Calculated properties

r²SCAN molecular dynamics gives the recoil ejection of S from the surface of copper (110) (clean starting surface, added sulfur coverage 2.8 nm⁻²) (sulfur at the very top of the slab, attached through 5 S–Cu bonds, recoiling perpendicularly outward, 0 K, 0.72 nm² cell) (remark: not checked against measurements) an outward kinetic energy left to the S once it has escaped (estimated after a recoil of 5.594 eV) of 0.13 eV and an outward kinetic energy left to the S once it has escaped (estimated after a recoil of 7.57 eV) of 2.23 eV.